Calculated properties

amorphous InGaZnO4 of low density (4.75 g/cm³), In atom (bonded to 5 O; 3.67 Å from the defect) at an O vacancy holding one H (charge +1; as H on metal; the missing O was bonded to 2 Ga and 1 Zn; nearest metals Zn at 2.0 Å, Ga at 2.5 Å, Ga at 3.3 Å, In at 3.6 Å and In at 3.7 Å) / DFT-r2SCAN (remark: such values missed their lab check, which had only other elements; a learned potential made the glass; includes a lasting rearrangement of the glass) / quadrupole coupling C_Q of ¹¹⁵In 308 MHz / field-gradient asymmetry η 0.39